Calculations on a (101) slab of Ca3CuAg [P21/m, No. 11] with DFT-r2SCAN yield a work function of 2.6 eV. With DFT-r2SCAN, we obtain for Bi3Nb12WO36 [P1, No. 1] a density of 6.20 g/cm³ and a cohesive energy of 6.31 eV/atom. With HSE06+D3, we obtain for HfSeS [P3m1, No. 156] a computed band gap of 1.3 eV. With DFT-r2SCAN, we obtain for a (20-1) slab of Ti8CN3 [C2/m, No. 12] an adsorption energy of whole NH3 in r2SCAN of -0.93 eV. Calculations on a (11-1) slab of NbSe2Br2 [P-1, No. 2] with r2SCAN+rVV10 yield a surface energy of 0.2 J/m². Calculations on a (10-11) slab of AlB2-type yttrium diboride with DFT-r2SCAN yield a work function of 3.2 eV. With B3LYP, we obtain for In8GaSi7O28 [Cm, No. 8] a volume of 12 Å³ per atom. Calculations on a (010) slab of ordered Cu2MgGeTe3.75S0.25 [Cm, No. 8] with DFT-r2SCAN yield a surface energy of 0.4 J/m². With DFT-r2SCAN, we obtain for the (103) surface of CeFe2Si2 [I4/mmm] a work function of 3.6 eV. With an optimally tuned hybrid (PBE-based), we obtain for strontium tetraborate [Pmn21, No. 31] a tuned share of exact exchange at short range of 35.5 % and a spread of the Wannier function that it's tuned on of 0.86 Å². Calculations on SrMg2(PO4)2 [P-3] with DFT-HSE06 yield a computed least direct gap of 6.68 eV, a computed band gap with spin-orbit coupling of 6.67 eV, a density of 2.90 g/cm³ and an energy above competing phases of 2 meV/atom. Calculations on a (001) slab of Na7Sr8Mn8FeH48 [P1, No. 1] with DFT-r2SCAN (remark: may be polar) yield a surface energy of 0.4 J/m². Calculations on a (100) slab of Zr6Mn7 [C2/m, No. 12] with DFT-r2SCAN yield a surface energy of 1.8 J/m². Calculations on α-NaFeO2-type potassium bismuth sulfide with r2SCAN+rVV10 yield a shear modulus of 27 GPa and a Young's modulus of 67 GPa. With r2SCANh, we obtain for MgGa14N16Po [I4/mmm, No. 139] (spin polarization neglected) a density of 7.60 g/cm³. Calculations on gadolinium oxynitrate [Cmme, No. 67] with r2SCAN+rVV10 yield a largest atomic moment of 6.85 μB, a magnetisation of 0.00 T and a lead of parallel spins over the best other order of -5 meV per magnetic atom.